Simulation summary

Al2CuAgO4 (P-6m2, hexagonal) by PBE+D4 (remark: doubtful: it includes the strain energy of another functional's geometry) => formation energy -2.1 eV per atom
ordered Mg0.2Hg0.8Te (I-4m2, tetragonal) by GGA-PBEsol => formation energy -0.3 eV per atom
Mo2W2SeSTe6 (Cm, monoclinic) by optB88-vdW => formation energy -0.3 eV per atom
ordered Sb2Se1.5S1.5 (C2/m, monoclinic) by PET-MAD-S 1.6+D3(BJ) (machine-learned potential) => formation energy -0.3 eV per atom
Hf5CP2N2 (Cm, monoclinic) by LAK (remark: doubtful: it includes the strain energy of another functional's geometry) => formation energy -1.2 eV per atom
Ca2N (R-3m) by WC (remark: doubtful: it includes the strain energy of another functional's geometry) => formation energy -1.1 eV per atom
Nb3TiC2N2 (P-6m2, hexagonal) by WC (remark: doubtful: it includes the strain energy of another functional's geometry) => formation energy -1.2 eV per atom
In4AlGaSe6, sheet by GGA-PBE (remark: doubtful: it includes the strain energy of another functional's geometry) => formation energy -0.6 eV per atom
InGaAl2O6 (Cm) by SCAN (remark: doubtful: it includes the strain energy of another functional's geometry) => formation energy -2.5 eV per atom
ScY2Cs6As3Se3 (P-62m, hexagonal) by PET-OMAD-S (machine-learned potential) => formation energy -0.7 eV per atom
In6Ga2Se5S3 (Pm) by revPBE+D3(BJ) (remark: doubtful: it includes the strain energy of another functional's geometry) => formation energy -0.5 eV per atom
BaSrTi2O6 (P4mm) by GGA-PBEsol (remark: doubtful: it includes the strain energy of another functional's geometry) => formation energy -3.2 eV per atom
W3Ta2HfC6 (Pm, monoclinic) by SCAN (remark: doubtful: it includes the strain energy of another functional's geometry) => formation energy -0.2 eV per atom
NiPt2Pd3Ge3 (Pm, monoclinic) by WC (remark: doubtful: it includes the strain energy of another functional's geometry) => formation energy -0.4 eV per atom
MnP-type NiSi (Pnma, orthorhombic) by GGA-PBE (remark: doubtful: it includes the strain energy of another functional's geometry) => formation energy -0.5 eV per atom; vs observed: formation enthalpy -85.3 kJ/mol, or -0.442 eV/atom (298 K)
Al3NiCoIr (P4mm, tetragonal) by r²SCAN (remark: doubtful: it includes the strain energy of another functional's geometry) => formation energy -0.8 eV per atom